Calculated properties

With r2SCAN+rVV10 shifted to the HSE06 gap, we obtain for C₁₇H₁₂ClN₃O₅ in P1̄ a refractive index n (λ → ∞) of 1.88, an electronic contribution to the dielectric constant of 3.53, a refractive index at 589 nm of 2.00, a Δn(λ → ∞) of 0.573, a 589 nm birefringence of 0.782 and a threshold energy for direct absorption of 1 per micrometer of 2.94 eV.

Calculations on Ag₃LiBr₄ in I4̄2m with r2SCAN+rVV10 shifted to the HSE06 gap yield a refractive index n (λ → ∞) of 1.89, an electronic contribution to the dielectric constant of 3.58, a refractive index at 589 nm of 1.95, a Δn(λ → ∞) of 0.005, a 589 nm birefringence of 0.005 and an Abbe number of 19.

With r2SCAN shifted to the HSE06 gap, we obtain for Mg₃Ag₂F₈ in C2/m a refractive index n (λ → ∞) of 1.46, an electronic contribution to the dielectric constant of 2.14, a refractive index at 589 nm of 1.47, a Δn(λ → ∞) of 0.005, a 589 nm birefringence of 0.006 and an Abbe number of 74.

Calculations on NbBaNaSe₄ in P2₁/m with r2SCAN+rVV10 shifted to the HSE06 gap yield a refractive index n (λ → ∞) of 2.49, an electronic contribution to the dielectric constant of 6.22, a refractive index at 589 nm of 2.81, a Δn(λ → ∞) of 0.100, a 589 nm birefringence of 0.153 and a threshold energy for direct absorption of 1 per micrometer of 2.51 eV.

With r2SCAN shifted to the HSE06 gap, we obtain for NpCs₃F₇ in Cm a refractive index n (λ → ∞) of 1.46, an electronic contribution to the dielectric constant of 2.14, a refractive index at 589 nm of 1.47, a Δn(λ → ∞) of 0.007, a 589 nm birefringence of 0.007 and an Abbe number of 81.

Calculations on BiBa₄Te₂Cl in I4/mmm with r2SCAN shifted to the HSE06 gap + spin-orbit coupling yield a refractive index n (λ → ∞) of 2.64, an electronic contribution to the dielectric constant of 6.96, a refractive index at 589 nm of 2.73, a Δn(λ → ∞) of 0.164, a 589 nm birefringence of 0.161 and a threshold energy for direct absorption of 1 per micrometer of 0.74 eV.

With r2SCAN shifted to the HSE06 gap, we obtain for GaAl(PO4)2 in C2 a refractive index n (λ → ∞) of 1.51, an electronic contribution to the dielectric constant of 2.27, a refractive index at 589 nm of 1.52, a Δn(λ → ∞) of 0.010, a 589 nm birefringence of 0.010 and an Abbe number of 82.

With r2SCAN+rVV10 shifted to the HSE06 gap, we obtain for C14H15ClN2 in P21 a refractive index n (λ → ∞) of 1.70, an electronic contribution to the dielectric constant of 2.90, a refractive index at 589 nm of 1.74, a Δn(λ → ∞) of 0.161, a 589 nm birefringence of 0.190 and an Abbe number of 27.

With r2SCAN+rVV10 shifted to the HSE06 gap, we obtain for C14H15BrClN3O3 in P-1 a refractive index n (λ → ∞) of 1.90, an electronic contribution to the dielectric constant of 3.63, a refractive index at 589 nm of 1.67, a Δn(λ → ∞) of 0.668, a 589 nm birefringence of 0.664 and a threshold energy for direct absorption of 1 per micrometer of 1.84 eV.

Calculations on SnGa₅Y₃O₁₄ in P321 with r2SCAN shifted to the HSE06 gap yield a refractive index n (λ → ∞) of 1.87, an electronic contribution to the dielectric constant of 3.49, a refractive index at 589 nm of 1.90, a Δn(λ → ∞) of 0.039, a 589 nm birefringence of 0.040 and an Abbe number of 45.

Calculations on VCu₂NaSe₄ in P4̄2m with r2SCAN+rVV10 shifted to the HSE06 gap yield a refractive index n (λ → ∞) of 2.45, an electronic contribution to the dielectric constant of 6.00, a refractive index at 589 nm of 2.91, a Δn(λ → ∞) of 0.308, a 589 nm birefringence of 0.543 and a threshold energy for direct absorption of 1 per micrometer of 2.25 eV.

Calculations on MnRbICl₂ in P2₁/m with r2SCAN+U+rVV10 shifted to the HSE06 gap yield a refractive index n (λ → ∞) of 1.74, an electronic contribution to the dielectric constant of 3.02, a refractive index at 589 nm of 1.77, a Δn(λ → ∞) of 0.055, a 589 nm birefringence of 0.063 and an Abbe number of 31.

Calculations on CrP₂O₇ in P2₁/c with r2SCAN+U shifted to the HSE06 gap yield a refractive index n (λ → ∞) of 1.92, an electronic contribution to the dielectric constant of 3.70, a refractive index at 589 nm of 2.15, a Δn(λ → ∞) of 0.120, a 589 nm birefringence of 0.236 and a threshold energy for direct absorption of 1 per micrometer of 2.33 eV.

With r2SCAN+rVV10 shifted to the HSE06 gap, we obtain for BeCd₃Se₄ in P4̄3m a refractive index n (λ → ∞) of 2.47, an electronic contribution to the dielectric constant of 6.10, a refractive index at 589 nm of 2.76, a threshold energy for direct absorption of 1 per micrometer of 2.14 eV, a calculated absorption onset energy minus bandgap of 0.02 eV and a threshold energy for direct absorption of 10 per micrometer of 3.30 eV.

With r2SCAN+U+rVV10 shifted to the HSE06 gap, we obtain for FeMnCl₅ in C2/c a refractive index n (λ → ∞) of 1.95, an electronic contribution to the dielectric constant of 3.82, a refractive index at 589 nm of 2.36, a Δn(λ → ∞) of 0.065, a 589 nm birefringence of 0.528 and a threshold energy for direct absorption of 1 per micrometer of 1.93 eV.

With r2SCAN shifted to the HSE06 gap + spin-orbit coupling, we obtain for Bi₂OSe₂ in Cmc2₁ a refractive index n (λ → ∞) of 3.75, an electronic contribution to the dielectric constant of 14.1, a refractive index at 589 nm of 4.63, a Δn(λ → ∞) of 0.411, a 589 nm birefringence of 1.043 and a threshold energy for direct absorption of 1 per micrometer of 1.23 eV.

Calculations on Ba8AuBi5 in I-4 with r2SCAN+rVV10 shifted to the HSE06 gap yield a refractive index n (λ → ∞) of 3.40, an electronic contribution to the dielectric constant of 11.6, a refractive index at 589 nm of 4.01, a Δn(λ → ∞) of 0.230, a 589 nm birefringence of 0.131 and a threshold energy for direct absorption of 1 per micrometer of 1.17 eV.

Calculations on UEu₂K₄Ge₄O₁₆ in P1̄ with r2SCAN shifted to the HSE06 gap yield a refractive index n (λ → ∞) of 1.68, an electronic contribution to the dielectric constant of 2.81, a refractive index at 589 nm of 1.70, a Δn(λ → ∞) of 0.040, a 589 nm birefringence of 0.041 and an Abbe number of 45.

With r2SCAN+rVV10 shifted to the HSE06 gap, we obtain for PuO₂(O₂)·4H₂O in C2/c a refractive index n (λ → ∞) of 1.74, an electronic contribution to the dielectric constant of 3.03, a refractive index at 589 nm of 1.80, a Δn(λ → ∞) of 0.205, a 589 nm birefringence of 0.305 and an Abbe number of 9.8.

Calculations on LiGeBO₄ in I4̄ with r2SCAN shifted to the HSE06 gap yield a refractive index n (λ → ∞) of 1.67, an electronic contribution to the dielectric constant of 2.77, a refractive index at 589 nm of 1.68, a Δn(λ → ∞) of 0.016, a 589 nm birefringence of 0.016 and an Abbe number of 69. Experiment gives it a refractive index of 1.6857 (at 589 nm, middle principal value).

With r2SCAN+U shifted to the HSE06 gap, we obtain for UInRbBr₆ in P3̄1c a refractive index n (λ → ∞) of 1.80, an electronic contribution to the dielectric constant of 3.23, a refractive index at 589 nm of 1.87, a Δn(λ → ∞) of 0.069, a 589 nm birefringence of 0.101 and a threshold energy for direct absorption of 1 per micrometer of 2.56 eV.

Calculations on Zn2TiON2 in Cmc21 with r2SCAN shifted to the HSE06 gap yield a refractive index n (λ → ∞) of 2.34, an electronic contribution to the dielectric constant of 5.45, a refractive index at 589 nm of 2.43, a Δn(λ → ∞) of 0.256, a 589 nm birefringence of 0.300 and an Abbe number of 19.

With r2SCAN+rVV10 shifted to the HSE06 gap, we obtain for RbBaCuCl4 in P21/m a refractive index n (λ → ∞) of 1.73, an electronic contribution to the dielectric constant of 2.99, a refractive index at 589 nm of 1.75, a Δn(λ → ∞) of 0.040, a 589 nm birefringence of 0.045 and an Abbe number of 41.

Calculations on AuCsI₂Br in I4/mmm with r2SCAN+rVV10 shifted to the HSE06 gap yield a refractive index n (λ → ∞) of 3.42, an electronic contribution to the dielectric constant of 11.7, a Δn(λ → ∞) of 1.741, a 589 nm birefringence of 1.518, a threshold energy for direct absorption of 1 per micrometer of 0.79 eV and a calculated absorption onset energy minus bandgap of 0.03 eV.